WC run on Ni1 Ru1 [R-3m], +2% biaxial strain in the (0001) plane finished: theoretical band gap = 0.00 eV
PBE+D3(BJ) run on nevskite (bismuth monoselenide), +1% biaxial strain in the (0001) plane, other dimensions held finished: theoretical band gap = 0.00 eV
r2SCAN meta-GGA run on Co1 Fe2 Pt1 [Cmcm] finished: theoretical band gap = 0.00 eV
PBE+D3(BJ) run on AlB7N8 [P-6m2], at 1.5 GPa finished: theoretical band gap = 2.13 eV